Computed values

Calculations on a two-dimensional crystal of monoclinic Bi$_3$SbTe$_6$ (space group Pm, monoclinic) (2-layer stack) with HSE06@PBE yield an ionization potential of 4.97 eV.
With r2SCAN+D3(BJ), we obtain for the (100) surface of MgSiO3 (space group C2/m) (20.7 Å film) an ionization potential of 6.82 eV.